Simulation summary

Crystal  System  Functional  Remark  Surface-normal component of the infrared intensity per cell [km/mol]
amorphous SiO2 with 4.1 Si-CH3 per nm²  band of the rock of CH3 bonded to Si (mixed with the motion of the slab's own bonds; the higher in wavenumber of 2 such; 10 modes per cell), 1.5 nm² cell  r2SCAN+rVV10  not checked against measurements; one small patch, and a learned potential made the glass; less sure, as it couples to atoms that were held  130